Computed values

compound	case	functional	remark	ΔG‡ at 25 °C (maximum rise in G from the reactants or any prior minimum) [kJ mol⁻¹]	log10 of the Eyring rate constant per bond (s⁻¹) at 25 °C and 1 M etchant
aqueous cleavage of the Si-Si bond of Si(OSiH3)(SiH3)(OH)-SiH3 (a cluster model of silicon with oxygen) by HF	associative pathway, 3 additional explicit waters, etchant concentration 1 mol/L	ωB97M-V/C-PCM//B3LYP-D4	this method missed its lab check	84.2	-2.0